LaYSeS (R3m), (112̄0) surface, 16.1 Å film / GGA-PBEsol / N(E) within ~0.2 eV of EF: 0.591 states/eV per atom
MgHf5N6 (C2/m), (010) surface, 4.7 Å film / BEEF-vdW / N(E) within ~0.2 eV of EF: 0.691 states/eV per atom
RuRh2Pd (P4/mmm), (110) surface, 7.6 Å film / r2SCAN+SOC / N(E) within ~0.2 eV of EF: 1.274 states/eV per atom
HoIn3 (Pm-3m) / HSE / N(E) within ~0.2 eV of EF: 0.419 states/eV per atom / spin polarization near EF: -2.68 % / maximum local spin moment: 4.059 μB; vs measured: ordered moment = 9 μB (for Ho, 4.2 K)
Ti₅Ru (P4/mmm), (1 1 0) surface, 8.5 Å film / r²SCAN / N(E) within ~0.2 eV of EF: 1.086 states/eV per atom
Ti₄N₅ (I4/m) / optB88-vdW / N(E) within ~0.2 eV of EF: 0.239 states/eV per atom
Ru2CoAl3 (P4/mmm), (101) surface, 5.6 Å film / mTASK (remark: doubtful: the cells may be in different spin or electronic states, so their differences needn't come from the stated change) / N(E) within ~0.2 eV of EF: 0.852 states/eV per atom
CoCu₄Al₅ (C2/m) / GGA-PBEsol / N(E) within ~0.2 eV of EF: 0.328 states/eV per atom / polycrystalline shear modulus in the Voigt-Reuss-Hill approximation: 74.44 GPa / modulus of elasticity (Hill average): 188.5 GPa / ν_VRH: 0.266 / longitudinal acoustic velocity (polycrystalline average): 6.460 km s⁻¹ / shear sound speed (polycrystalline): 3.648 km s⁻¹